Calculated properties

According to r2SCAN molecular dynamics, the recoil ejection of H from the surface of Si(110), with one H on each top Si atom, then modified (added H: 9.6 per nm²) (kick along the outward normal to the H atom, which has 1 H-Si bond to the surface and is outermost, 1.25 nm² cell at 0 K, one trajectory after a recoil of 3.933 eV) has a magnetization integrated over the atomic spheres of the H at 2.07 fs of 0.00 μB, a magnetization integrated over the atomic spheres of the H at 4.78 fs of 0.00 μB, a magnetization integrated over the atomic spheres of the H at 8.86 fs of 0.32 μB and a magnetization integrated over the atomic spheres of the H at 14.74 fs of 0.36 μB.
According to r2SCAN, a free-standing 0.75 nm diameter [10-10] nanowire of Pt2Al3 (P-3m1) (20 atoms per repeat, as Al12Pt8, 300 K, current along the wire) (remark: not checked against measurements; partly reconstructed from the ideal cut; a lower structure may have been missed; gapped, so only thermal carriers conduct and the value is very unsure) has a ballistic conductance of 0.255 G₀, a ballistic conductance normalised to cross-sectional area of 0.0453 ×10¹⁵ S/m², a specific ballistic conductance (G/A) divided by its bulk value of 0.0939 and a ratio of electrical conductivity to that of the bulk for a common constant relaxation time of 0.0156.